clean Mo(110), one impact of a neutral 35 eV Ar atom, normally incident on a substrate at 0 K, aimed 0.1 Å off the center of the widest hollow among the outermost atoms, along a line 1.56 and 1.72 Å from two top-layer molybdenum atoms, depths from the outermost substrate atom, negative on the vacuum side
functional: r2SCAN molecular dynamics
remark: one trajectory, not a mean
slab KE at t = 201.9 fs: 11.85 eV
slab KE at t = 413.6 fs: 7.07 eV

clean β-Si3N4 (0001) surface after reconstruction, one impact of a neutral 50 eV Ar atom, incident at 90° to the surface plane, undeflected path 0.67 Å from N and 1.64 Å from Si, respectively 0.5 and 0.9 Å beneath the highest host atom, depth positive below that atom, target temperature 0 K
functional: r2SCAN molecular dynamics
remark: one trajectory, not a mean
slab KE at t = 31.3 fs: 12.89 eV
slab KE at t = 58.4 fs: 14.95 eV
slab KE at t = 127.4 fs: 13.49 eV
slab KE at t = 168.5 fs: 10.11 eV
slab KE at t = 207.4 fs: 9.03 eV
slab KE at t = 248 fs: 8.08 eV

amorphous SiO2 with 4.1 Si-CH3 per nm², one impact of a neutral 15 eV Ar atom, perpendicular incidence, impact site 0.1 Å from the centre of the largest hollow among the top atoms, path missing O (1.7 Å below the top) by 1.83 Å and O (2.5 Å below the top) by 1.53 Å, slab temperature 0 K, depth origin at the host's highest atom, increasing downward
functional: r2SCAN molecular dynamics
remark: the total energy wasn't well conserved; one trajectory, not a mean; a learned potential made the glass
slab KE at t = 1.3 fs: 0.00 eV
slab KE at t = 8.8 fs: 0.00 eV
slab KE at t = 16.3 fs: 0.01 eV
slab KE at t = 23.8 fs: 0.05 eV
slab KE at t = 32.8 fs: 0.31 eV
slab KE at t = 41.8 fs: 1.19 eV

Si(100)-(2×1) surface with all dimers doubly occupied by F (one per dimer atom), one impact of a neutral 50 eV Ar atom, perpendicular incidence, impact site 0.1 Å from the centre of the largest hollow among the top atoms, path missing Si (1.2 Å below the top) by 1.89 Å and Si (2.5 Å below the top) by 0.15 Å, slab temperature 0 K, depth origin at the host's highest atom, increasing downward
functional: r2SCAN molecular dynamics
remark: one trajectory, not a mean
slab KE at t = 26.2 fs: 0.30 eV
slab KE at t = 31.1 fs: 4.09 eV
slab KE at t = 32.3 fs: 8.37 eV
slab KE at t = 84.7 fs: 31.06 eV
slab KE at t = 209.9 fs: 6.27 eV
slab KE at t = 377.9 fs: 4.19 eV